With r2SCAN meta-GGA, we obtain for the point defect V_Co (q = 0) in CoS2 (Pa-3) (Co-rich) an unrelaxed formation energy E_f of 1.73 eV and a ΔM_tot of -3 μ_B. Calculations on a (111) slab of Ru2FeAl (Fm-3m) (half a plane of Al termination above Ru) with r2SCAN meta-GGA yield a Δz of surface Al (positive away from the slab center) of -0.20 Å. With r²SCAN with HSE06 band edges, we obtain for the point defect Al_Ge in SrAl2GeO6 (C2/c) (remark: further charges may be stable) a free-to-bound emission linewidth at room temperature (electron capture in charge state 0) of 0.79 eV. Calculations on a (01-12) slab of Ba3CaRuO6 (R-3c) (O termination above BaCa, from the bulk band edges) with HSE06 hybrid DFT yield an E_vac − E_VBM of 3.58 eV. Calculations on a (101) slab of La2Rh3IrGe4 (P-4m2) (half a plane of La termination above 2 Rh) with r2SCAN meta-GGA yield a work function of 3.13 eV. With r2SCAN meta-GGA, we obtain for the (010) surface of PN2H (P212121) (ending in H over N and N) a height of occupied surface states above the valence-band maximum (VBM) of 1.04 eV, an energy of the lowest unoccupied surface state below the CBM of 1.06 eV and a direction-averaged surface stress (tensile positive) of -0.4 N/m. With r²SCAN on a learned potential's paths, we obtain for phosphorus interstitial migration in PdP2 (C2/c) (path: the easiest) a diffusion barrier of 0.97 eV. Calculations on a (101) slab of SrIrGe3 (I4mm) (Sr termination above Ge and Ir and, on the other side, Ge termination above Ge and Ir) with r2SCAN meta-GGA yield an average surface energy of 1.03 J m-2 and a mean direction-averaged surface stress (tensile positive) of 1.3 N/m. Calculations on N on O's site in Pb3GeO5 (P21) (site 2a at 0.33 0.09 0.31, in the growth that favours it most) with r²SCAN with HSE06 band edges yield a formation energy in the +3 charge state with the Fermi level at the valence band maximum of 1.84 eV, a formation energy in the +2 charge state with the Fermi level at the valence band maximum of 2.54 eV, a formation energy in the 0 charge state with the Fermi level at the valence band maximum of 3.05 eV and a formation energy in the -1 charge state with the Fermi level at the valence band maximum of 4.04 eV. With r2SCAN meta-GGA, we obtain for a (100) slab of L21 Cu2TiIn (half a plane of Cu termination above TiIn) a Δz of surface Cu (positive away from the slab center) of -0.24 Å. With HSE06 hybrid DFT, we obtain for a (010) slab of BiTe2 (C2/m) (BiTe2 termination above BiTe2, from the bulk band edges) an E_vac − E_VBM of 5.02 eV. Calculations on a random mixed crystal of CdSi0.625Ge0.375As2 (I-42d) with HSE06 hybrid DFT yield a calculated bandgap bowing coefficient b of 0.16 eV. Calculations on S on As's site in InAsS4 (I-4) with HSE06 hybrid DFT yield a (0/1+) donor level above the valence band of 1.40 eV, a (0/1+) donor level below the conduction band of 1.53 eV, a (1-/0) acceptor level above the valence band of 1.56 eV and a (1-/0) acceptor level below the conduction band of 1.38 eV. Calculations on a (001) slab of ScSn2 (I4_1/amd) (Sc termination above Sn) with r2SCAN meta-GGA yield a work function of 3.31 eV. With HSE06 hybrid DFT, we obtain for the (001) surface of baddeleyite-type NbON (P21/c) (ending in N over O, from the bulk band edges) a conduction band minimum below the vacuum level of 4.92 eV. Calculations on nickel interstitial migration in GaN (net charge 0) with HSE06 hybrid DFT yield an energy barrier for migration within the (0 0 1) plane of 0.88 eV.